Computed values

compound	system	theory	remark	maximum atomic displacement of O relative to its ideal position [Å]
anatase TiO2 with 1 Y for Ti and 1 Sb for Ti in 16 formula units	lowest arrangement found, stress-free, space group C2	r²SCAN+rVV10	not checked against measurements	0.25
rutile TiO$_2$ with 2 Ti replaced by Mg and 4 by Sb in a supercell of 12 formula units	lowest arrangement found, stress-free, space group Pmmn	r²SCAN+rVV10	not checked against measurements	0.09
perovskite BaZrO$_3$ with 2 Y substituting for Ba and 1 Ba vacancy per 8 formula units	Pmm2 symmetry, lowest in energy of the configurations tested, relaxed at zero stress	r²SCAN+rVV10	not checked against measurements	0.66
a (001) superlattice of perovskite SrTiO3 and CaTiO3	3 and 1 cation planes in turn, stress-free, space group Pmc21	r²SCAN+rVV10	not checked against measurements	0.38